[WC] Sc5GaN6 (P4/mmm): calculated energy separation between the highest filled and lowest empty states = 0.074 eV
[mBEEF] tetragonal FeNa₂GeS₄ (I-4), neutral native sodium interstitial, 32-atom simulation cell: calculated energy separation between the highest filled and lowest empty states = 0.000 eV
[TPSS] monoclinic Sn₃Ge₄Si₅ (Pm), neutral germanium on the silicon site (site 3 of 5), 24-atom simulation cell: calculated energy separation between the highest filled and lowest empty states = 0.037 eV
[optPBE-vdW] hexagonal Co₁₂Hf₂Si₇ (P-6): calculated energy separation between the highest filled and lowest empty states = 0.000 eV
[TASK] cubic CrSbSe (P2₁3), neutral antimony vacancy, 24-atom simulation cell: calculated energy separation between the highest filled and lowest empty states = 0.079 eV
[HSE12] orthorhombic In₇N₂PAs₄ (Imm2): calculated energy separation between the highest filled and lowest empty states = 0.132 eV
[GGA-PBEsol] Sr2ZnO2I2 (C2/m), Sb substituting for Zn, 1 in 6: calculated energy separation between the highest filled and lowest empty states = 0.259 eV
[DSH] triclinic SnVBaF₆ (P1), neutral native tin interstitial, 27-atom simulation cell: calculated energy separation between the highest filled and lowest empty states = 2.330 eV, net spin magnetic moment per cell = 9 Bohr magnetons, largest local spin magnetic moment μ_spin = 2.338 Bohr magnetons
[DD-r2SCANH] trigonal CrLiCs₂I₆ (P-3m1), tellurium atom occupying an iodine lattice site, 1-in-18 replacement: calculated energy separation between the highest filled and lowest empty states = 2.287 eV, net spin magnetic moment per cell = 10 Bohr magnetons, largest local spin magnetic moment μ_spin = 3.360 Bohr magnetons
[HSE] InGa7AsSb7 (R3m): calculated energy separation between the highest filled and lowest empty states = 0.171 eV
[r²SCAN] triclinic SnGe₅ (P1), neutral germanium vacancy (site 9 of 10), 36-atom simulation cell: calculated energy separation between the highest filled and lowest empty states = 0.000 eV
[vdW-DF3-opt1] Ge₂PtSe₂Te₂, bismuth atom occupying a germanium lattice site in a sheet, 1-in-10 replacement: calculated energy separation between the highest filled and lowest empty states = 0.000 eV
[GGA-PBEsol] monoclinic CoLi₂GeS₄ (Pc), phosphorus atom occupying a sulfur lattice site (site 1 of 4), 1-in-16 replacement (remark: doubtful: the cell isn't fully relaxed): calculated energy separation between the highest filled and lowest empty states = 0.000 eV
[r²SCAN] triclinic HgCdSeTe (P1), chlorine atom occupying a tellurium lattice site (site 2 of 3), 1-in-9 replacement: calculated energy separation between the highest filled and lowest empty states = 0.000 eV
[DFT-LDA] SnSi8C (P1): calculated energy separation between the highest filled and lowest empty states = 0.000 eV
[GGA-PBEsol] AgNi2IO6 (R3), neutral Ni-on-Ag antisite, 40-atom cell: calculated energy separation between the highest filled and lowest empty states = 0.000 eV